Simulation summary

compound; space group; functional; result
tetragonal MnInAlSe4; I-4; r²SCAN+rVV10; Curie–Weiss θ -36 K
BaSrAg3; Cmcm; r²SCAN; "mean Bader basin volume V_Bader of Ba 29.1 Å³; mean Bader basin volume V_Bader of Sr 23.6 Å³; mean Bader basin volume V_Bader of Ag 33.5 Å³"
hexagonal CaMgAg; P-62m; r²SCAN; "n(Ag 4d) per atom summed over filled states 9.9; mean energy of the filled silver 4d states measured from the Fermi level -5.22 eV"
hexagonal Cu6AgGa; P-6m2; r²SCAN; "C_abs/V of a small sphere in water (400–700 nm) 22 μm²/μm³; C_abs/V of a small sphere in water (700–1350 nm) 2.1 μm²/μm³"
orthorhombic Ta4MnRu3; Pmmm; r²SCAN; ΔHf -0.29 eV/atom
RbKPt2O4; Amm2; r²SCAN; magnetic moment 0.00 Bohr magnetons per atom
Li3TaO4; I4/mmm; r²SCAN; "pressure coefficient of the band gap dE_g/dP -8.9 meV/GPa; computed V(dE_g/dV) 0.85 eV; computed direct-gap volume deformation potential aV -0.02 eV; bulk modulus (K) 95.2 GPa"
tetragonal ErNiBC; P4/nmm; r²SCAN; DOS(EF) 0.16 per eV per atom